formula; symmetry; system; method; remark; result
Au8PbGe3; P-4m2; -; r2SCAN meta-GGA; -; density of states N(E) averaged over approximately E_F ± 0.4 eV 0.369 states/eV per atom
HfN₄Zr₃; Pm-3m; -; r2SCAN meta-GGA; -; density of states N(E) averaged over approximately E_F ± 0.4 eV 0.299 states/eV per atom
RuCuAl; Fmmm; neutral Cu vacancy, 24-atom cell; DFT (PBE); -; density of states N(E) averaged over approximately E_F ± 0.4 eV 0.617 states/eV per atom
BaNb₂O₆Pb; P4/mmm; neutral O-site vacancy (site 2 of 2), supercell size: 30 atoms; r2SCAN meta-GGA; -; density of states N(E) averaged over approximately E_F ± 0.4 eV 0.300 states/eV per atom
NZr; P6₃/mmc; ε_biaxial = +0.8%, strain plane (0001); LAK; -; density of states N(E) averaged over approximately E_F ± 0.4 eV 0.242 states/eV per atom
Sr3Ca3Au2Hg2; Amm2; -; PBE+D3; -; density of states N(E) averaged over approximately E_F ± 0.4 eV 0.660 states/eV per atom
δ-Al₃Ni₂; -; -; DFT (PBE); -; density of states N(E) averaged over approximately E_F ± 0.4 eV 0.293 states/eV per atom
Cr₂HfN₈Ti₅; I4/mmm; -; SCAN; not the ground state; "density of states N(E) averaged over approximately E_F ± 0.4 eV 0.501 states/eV per atom; spin polarization around the Fermi energy -0.90 %; largest atomic spin magnetic moment 0.376 μB"
Li₂NbO₆Os; R-3; Sb on the Nb site, 1/4 substitution; DFT-LDA; -; density of states N(E) averaged over approximately E_F ± 0.4 eV 0.518 states/eV per atom
ScSiZn; P-6m2; Ti on the Sc site, 16.7% Ti-doped; r2SCAN+D3(BJ)-ATM; -; density of states N(E) averaged over approximately E_F ± 0.4 eV 0.370 states/eV per atom
SnWO4; I41md; -; r2SCAN meta-GGA; -; "density of states N(E) averaged over approximately E_F ± 0.4 eV 0.503 states/eV per atom; max. Γ phonon freq. (computed cell) 697.1 cm⁻¹"
AuInTe₂; P3m1; Zr on the In site, 1/9 substitution; DFT (PBEsol); -; density of states N(E) averaged over approximately E_F ± 0.4 eV 0.288 states/eV per atom
NbO₄W; P-6m2; neutral interstitial Nb, supercell size: 24 atoms; PBE+D3(BJ); -; density of states N(E) averaged over approximately E_F ± 0.4 eV 0.238 states/eV per atom
lautite (AsCuS); -; Se on the S site, 1/8 substitution; DFT (PBE); -; density of states N(E) averaged over approximately E_F ± 0.4 eV 0.113 states/eV per atom
C₂NbTa; P-6m2; Bi on the Ta site, 1/8 substitution; PW91; -; density of states N(E) averaged over approximately E_F ± 0.4 eV 0.325 states/eV per atom
Mo₃NbS₇Se; P3m1; neutral antisite Nb on the Mo sublattice (site 2 of 3), supercell size: 36 atoms; DFT (PBE); doubtful; density of states N(E) averaged over approximately E_F ± 0.4 eV 0.282 states/eV per atom